Simulation summary

compound	case	method	remark	lower limit of log10 of the uptake rate on H-covered Ru over that on Si3N4 (250 °C)	lower limit of log10 of the uptake rate on H-covered Ru over that on Si3N4 (400 °C)	lower limit of log10 of the uptake rate on H-covered Ru over that on Si3N4 (550 °C)	upper limit of log10 of the uptake rate on H-covered Ru over that on Si3N4 (250 °C)	upper limit of log10 of the uptake rate on H-covered Ru over that on Si3N4 (400 °C)	upper limit of log10 of the uptake rate on H-covered Ru over that on Si3N4 (550 °C)
Ru(0001), with a full layer of H in fcc hollows versus amorphous Si3N4 with 4.3 NH2 and 4.3 NH per nm²	initial uptake of MoF6 with no inhibitor, precursor pressure of 10 Pa	transition-state theory on r2SCAN+rVV10 (no better than guessing on published processes)	this method missed its lab check on sticking probabilities; first steps on ideal surfaces, not a film's selectivity; one patch of a glass that a learned potential made; the limits are for a further step that takes 1 s or no time; the slab has a lower form; this approach missed its lab check on selectivity; uptake on H-covered Ru may be too low	-22.6	-19.8	-17.8	-10.5	-7.7	-5.6